First-principles data

| crystal | space group | case | method | result | experiment |
|---|---|---|---|---|---|
| cubic Cu3PS4 | No. 215 | - | PET-OMAD-S (machine-learned potential) | longitudinal acoustic velocity (polycrystalline average) 5.657 km s⁻¹; polycrystalline transverse sound velocity 2.781 km s⁻¹; θD^el 363.4 K | - |
| tetragonal aluminum phosphide AlP | No. 136 | under biaxial strain of -1.5% in the (100) plane | r2SCAN+D3(BJ)-ATM | theoretical direct gap Eg,dir 2.370 eV | unstrained AlP (zincblende, F-43m): smallest direct gap 3.62 eV (300 K, excitonic gap, photoluminescence) |
| monoclinic Ga3AlPSb3 | No. 8 | (010) biaxial strain, ε∥ = +2%, ε⊥ = 0 | r²SCAN | strain energy 9.499 meV/atom; ⟨σ∥⟩ (tension positive) 2.736 GPa | - |
| anatase (TiO2) | - | uniaxial strain ∥ [001]: -0.8% | GGA-PBEsol | strain energy 0.245 meV/atom; uniaxial stress (tension positive) -0.872 GPa | - |
| YSnN2 | R-3m | - | HSE | C13 99.19 GPa; C33 278.1 GPa; C44 53.91 GPa; Voigt-Reuss-Hill Poisson ratio ν_VRH 0.294; longitudinal acoustic velocity (polycrystalline average) 5.884 km s⁻¹; polycrystalline transverse sound velocity 3.178 km s⁻¹ | - |
| orthorhombic strontium cadmium copper oxide SrCdCu4O6 | No. 25 | - | PBEsol+DMFT | maximum dynamically screened moment of a d shell in the paramagnetic state 0.817 Bohr magnetons; maximum equal-time d-shell moment 0.928 Bohr magnetons | - |
| tetragonal Ta-Hf-Ru compound Ta2Hf2Ru | No. 139 | - | GGA-PBEsol | formation energy -0.11 eV/atom | - |
| YPd | Cmcm | -2.4% uniaxial strain along [010] | MACE-MPA-0 (machine-learned potential) | volume 22.8 Å³ per atom | - |